Simulation summary

| Compound | Symmetry | System | Functional | Remark | Result |
|---|---|---|---|---|---|
| SrSc3HfInCON | Cmcm | - | r²SCAN | - | ΔEf -1.55 eV atom⁻¹ |
| Lu8Si4O19(O2) | P1 | - | r²SCAN | - | incompressibility 105 GPa |
| Zr2Cu3 | I4/mmm | - | r²SCAN | the magnetic order is undecided | magnetic moment per atom 0.00 Bohr magnetons per atom |
| PaVO5 | Pma2 | - | r²SCAN | - | energy cost of O2 loss 3.80 eV per molecule; relative mass loss Δm/m0 for the first O2 release step 1.5 % |
| LiTi2Ir | P4/nmm | - | PBEsol | the magnetic order is undecided | magnetic moment per atom 0.15 Bohr magnetons per atom |
| Ge17Se2 | R-3m | - | PBEsol | - | area-weighted mean surface energy from the Wulff construction 0.41 J/m^2; fraction of the Wulff shape covered by the predominant {hkl} family 68 %; Wulff shape flatness 4.06; elongation of the crystal's equilibrium form 1; formation energy of a 5-nanometer particle 0.087 eV atom⁻¹ |
| BeZnGa2As2Te2 | P2221 | (021) surface | r²SCAN | - | surface energy per unit area 0.53 J/m^2 |
| UZrN2 | R-3m | - | r²SCAN | - | area-weighted mean surface energy from the Wulff construction 1.63 J/m^2; fraction of the Wulff shape covered by the predominant {hkl} family 90 %; Wulff shape flatness 1; elongation of the crystal's equilibrium form 1.06; formation energy of a 5-nanometer particle -1.590 eV atom⁻¹ |
| RbZn3RhSe5 | R3m | - | HSE06 | - | atomic volume 23.5 Å^3/atom |
| Na2FeAlO4 | Pc | (10-1) surface | r2SCAN+U | - | surface energy per unit area 1.26 J/m^2 |
| Mg2WPt9 | P4/mmm | (001) slab | r²SCAN | - | surface energy per unit area 2.06 J/m^2 |
| AuBe5-type HfNi5 | - | - | r²SCAN | - | mean energy for a set of vacant lattice sites 1.97 eV |
| KNbTe2 | P63/mmc | (10-11) slab | r2SCAN+rVV10 | - | surface energy per unit area 0.54 J/m^2 |
| Pb3HfO8 | P2 | - | HSE06 | - | calculated Eg 1.78 eV |
| Pt8Al | I4/mmm | - | r²SCAN | - | atomic volume 15.0 Å^3/atom |
| Rb16B8O21 | P1 | - | HSE06 | - | atomic volume 17.8 Å^3/atom |